[r2SCAN+rVV10] Ge(001)-2x1:Cl, reaction AsH3(g) + Cl* → AsH2* + HCl(g) (exchange with a surface group; the two bonds swap partners) at a surface Ge atom, 2.56 nm² cell (remark: the saddle covers only a later part of the step): As-Ge distance at the transition state (a bond that the reaction forms) = 2.44 Å, H-Cl distance at the transition state (a bond that the reaction forms) = 1.89 Å, As-H distance at the transition state (a bond that the reaction breaks) = 1.57 Å, Ge-Cl distance at the transition state (a bond that the reaction breaks) = 3.76 Å, lower bound on the transition state's imaginary frequency = 218 cm-1